Calculated properties

According to GLLB-SC, trigonal In3Al2BN6 [P31m] (-0.5% uniaxial strain along [0001]) has a theoretical Eg of 1.8 eV. At the DFT-r2SCAN level, rhombohedral CoNiSi4 [R-3m] shows a N(E) within ~0.4 eV of EF of 0.166 states/eV per atom. According to PET-OMat-S (machine-learned potential), monoclinic ordered Hf0.5Zr0.5O2 [C2/m] has a mean atomic volume of 14 A^3/atom. At the DFT-r2SCAN level, cubic Pb2TiRuO6 [Fm-3m] shows an electronic DOS g(EF) of 0.238 states/eV per atom, a spin polarization P close to the Fermi level of -100 % and a largest single-site spin moment (m_max) of 1.127 μ_B. According to SevenNet-0 (machine-learned potential), monoclinic ordered Mg0.4Zn0.6O [Cm] (-1% biaxial strain in the (001) plane) has a strain energy Es of 1.081 meV/atom and a ⟨σ∥⟩ (tension positive) of -1.408 GPa. At the WC level, LiAlH4 [P-43m] shows a theoretical Eg^dir of 5.108 eV. According to DFT-PBE, cubic ordered W0.5Mo0.5O3 [Fm-3m] has a mean atomic volume of 14 A^3/atom. At the SevenNet-0 (machine-learned potential) level, HfCo2PdSi4 [Pm] (remark: without LO-TO splitting) shows a highest optical phonon frequency at Γ of 407 cm^-1. At the DFT-PBEsol level, rhombohedral ScAl2GaO6 [R3] shows a ΔEf of -2.9 eV atom⁻¹. According to SevenNet-l3i5 (machine-learned potential), tetragonal Bi2TiAlO6 [P4/mmm] has a lowest Γ-point phonon frequency excluding acoustic modes (imaginary reported as negative) of -198.4 cm^-1. When VC (Fm-3m) is measured, a = 4.173 Å (B1) and the density is 5700 kg/m³, or 5.7 g/cm³. According to DFT-r2SCAN, rock-salt VC [Fm-3m] has a lattice parameter a of 4.148 Å, a theoretical density of 5.858 g/cm3 and a ⟨dNN⟩ of 2.074 Å. According to DFT-PBE, orthorhombic ordered InSe0.5S0.5 [Pmn2_1] (at 6 GPa) has a mean atomic volume of 23 A^3/atom. At the DFT-PBEsol level, monoclinic ordered Ta0.4Nb0.6N [Cm] shows a N(E) within ~0.2 eV of EF of 0.084 states/eV per atom. At the MACE-MPA-0 (machine-learned potential) level, GdAgS2 [R3m] (-1.2% biaxial strain in the (0001) plane) shows a strain energy Es of 2.054 meV/atom and a ⟨σ∥⟩ (tension positive) of -1.047 GPa. At the DFT-r2SCAN level, Tl3AsSe3 [R3m] shows a directionally averaged hole effective mass (harmonic mean) of 0.447 mₑ. At the CHGNet 0.3.0 (machine-learned potential) level, tetragonal YSn2TaO6 [P4/mmm] (at 12 GPa) shows a mean atomic volume of 14 A^3/atom.